Computed values

ε-Fe5Al8 / LAK / average DOS within approximately ±0.4 eV of the Fermi level 0.403 states/eV per atom / spin polarisation near the Fermi level -35.58 % / largest atomic spin magnetic moment 2.328 μ_B
fluorite-type PtSn2 (No. 225), lutetium substitutional on platinum, sublattice concentration 1/8 / HSEsol / average DOS within approximately ±0.4 eV of the Fermi level 0.323 states/eV per atom
CaAg11Zn (P-1), neutral Zn-on-Ag antisite (next to 12 Ag, 1 Ca and 1 Zn), 26-atom cell / DFT (r2SCAN) / average DOS within approximately ±0.4 eV of the Fermi level 0.308 states/eV per atom
Ti4Co7Ge6 (No. 229) / DFT (r2SCAN) / average DOS within approximately ±0.4 eV of the Fermi level 0.739 states/eV per atom
Sc5GeSe5 (P-1) / HSEsol / average DOS within approximately ±0.4 eV of the Fermi level 0.201 states/eV per atom
Li2Ta3N5 (C2/m) / r²SCAN+SOC / average DOS within approximately ±0.4 eV of the Fermi level 0.166 states/eV per atom
Ta2Nb4C3 (No. 8) / hybrid DFT (HSE06) / average DOS within approximately ±0.4 eV of the Fermi level 0.234 states/eV per atom
cubic perovskite BaMoO3 (Pm-3m), Te substituting for Mo, 25% Te / DFT (r2SCAN) (remark: doubtful: the cell's symmetry or starting geometry may have kept it from a lower structure) / average DOS within approximately ±0.4 eV of the Fermi level 0.359 states/eV per atom
Ag11CuSn3Sb (No. 25), neutral antisite antimony on the silver sublattice (site 5 of 6), 32 atoms per supercell / DFT (r2SCAN) / average DOS within approximately ±0.4 eV of the Fermi level 0.260 states/eV per atom
Mg3Y3PtCuZn (No. 143), neutral antisite platinum on the magnesium sublattice, 27 atoms per supercell / hybrid DFT (HSE06) / average DOS within approximately ±0.4 eV of the Fermi level 0.631 states/eV per atom
alpha-tungsten carbide, ruthenium substitutional on tungsten, sublattice concentration 1/18 / DFT (PBEsol) / average DOS within approximately ±0.4 eV of the Fermi level 0.134 states/eV per atom
Sc2RuAl3 (P63/mmc) / SG4 / average DOS within approximately ±0.4 eV of the Fermi level 0.634 states/eV per atom
Sc4Pd2NiZn (No. 166) / hybrid DFT (HSE06) / average DOS within approximately ±0.4 eV of the Fermi level 0.541 states/eV per atom
Al2C (No. 164) / DFT (r2SCAN) / average DOS within approximately ±0.4 eV of the Fermi level 0.143 states/eV per atom
PtIn6 (No. 123), neutral platinum-site vacancy, 28 atoms per supercell / r²SCAN+SOC / average DOS within approximately ±0.4 eV of the Fermi level 0.445 states/eV per atom
SrY3Zn4 (No. 123) / hybrid DFT (HSE06) / average DOS within approximately ±0.4 eV of the Fermi level 0.597 states/eV per atom
Mg3Rh2PdIn3 (No. 189), silver substitutional on rhodium, sublattice concentration 1/6 / r²SCAN+rVV10 / average DOS within approximately ±0.4 eV of the Fermi level 0.406 states/eV per atom
IrCo2Ga (No. 216), manganese substitutional on cobalt (next to 4 Co and 4 Ir), sublattice concentration 1/16 / DFT (PBEsol) / average DOS within approximately ±0.4 eV of the Fermi level 1.019 states/eV per atom / spin polarisation near the Fermi level -56.10 % / largest atomic spin magnetic moment 3.111 μ_B
Ca2Co3O8 (No. 12), ruthenium substitutional on cobalt (site 1 of 2), sublattice concentration 1/6 / hybrid DFT (HSE06) / average DOS within approximately ±0.4 eV of the Fermi level 0.096 states/eV per atom / spin polarisation near the Fermi level -99.85 % / M_tot per cell 7 μ_B / largest atomic spin magnetic moment 1.866 μ_B
Ti6IrGe2 (No. 189), neutral titanium-site vacancy (14-fold site), 27 atoms per supercell / hybrid DFT (HSE06) / average DOS within approximately ±0.4 eV of the Fermi level 0.692 states/eV per atom
PdAl2 (No. 225), platinum substitutional on palladium, 6.25% Pt-doped / DFT (PBEsol) (remark: doubtful) / average DOS within approximately ±0.4 eV of the Fermi level 0.346 states/eV per atom
WRu5Al4 (No. 123), neutral antisite ruthenium on the aluminum sublattice (next to 5 Al, 8 Ru and 1 W), 40 atoms per supercell / DFT (PBEsol) / average DOS within approximately ±0.4 eV of the Fermi level 0.689 states/eV per atom
TiIrAl5 (No. 123), silver substitutional on iridium, sublattice concentration 1/4 / HISS / average DOS within approximately ±0.4 eV of the Fermi level 0.321 states/eV per atom
full-Heusler LiRhGa2 / DFT (PBEsol) / average DOS within approximately ±0.4 eV of the Fermi level 0.385 states/eV per atom